Calculated properties

Within r2SCAN with spin–orbit coupling, Ti3CrB4 (space group Pmmm) is found to have a spin magnetisation of 0.18 T.

In experiments on Fe0.6Ni0.4 (alloy, L1_0, P4/mmm), the saturation magnetisation is 1.847 T (film, partially ordered, alternate monolayer deposition). Within r2SCAN with spin–orbit coupling, Fe3Ni2 (space group P4/mmm, No. 123) is found to have a spin magnetisation of 2.00 T.

CsF6MnRb (space group F-43m, No. 216) was studied in r2SCAN with spin–orbit coupling, where its spin magnetisation equals 0.21 T.

CrGeMnRu (space group F-43m, No. 216) was studied in r2SCAN with spin–orbit coupling, where its spin magnetisation equals 0.22 T.

Within r2SCAN with spin–orbit coupling, Fe2Nb (space group Fd-3m, No. 227) is found to have a spin magnetisation of 1.25 T.

GaRhTiV (space group F-43m, No. 216) was studied in r2SCAN with spin–orbit coupling, where its spin magnetisation equals 0.61 T.

Within r2SCAN with spin–orbit coupling, Al8Fe4Zr (space group I4/mmm, No. 139) is found to have a spin magnetisation of 0.41 T.

Fe3Pd (space group P4/mmm, No. 123) was studied in r2SCAN with spin–orbit coupling, where its spin magnetisation equals 2.07 T.

AsCuMnS4 (space group Imma, No. 74) was studied in r2SCAN with spin–orbit coupling, where its spin magnetisation equals 0.28 T.

Within r2SCAN with spin–orbit coupling, Fe4MoRh (space group F-43m, No. 216) is found to have a spin magnetisation of 1.41 T.

Within r2SCAN with spin–orbit coupling, Fe4MoPt (space group F-43m, No. 216) is found to have a spin magnetisation of 1.28 T.

Mn3Ti5 (space group P4/mmm, No. 123) was studied in r2SCAN with spin–orbit coupling, where its spin magnetisation equals 0.15 T.

CoCuNi2 (space group R-3m, No. 166) was studied in r2SCAN with spin–orbit coupling, where its spin magnetisation equals 0.86 T.

V3Fe3C (space group Fd-3m) was studied in r2SCAN with spin–orbit coupling, where its spin magnetisation equals 0.67 T.

Within r2SCAN with spin–orbit coupling, F6MgW (space group R-3, No. 148) (remark: may be wrong, to judge by measurements) is found to have a spin magnetisation of 0.22 T.

Within r2SCAN with spin–orbit coupling, CCo6Mn2 (space group Fm-3m, No. 225) is found to have a spin magnetisation of 1.72 T.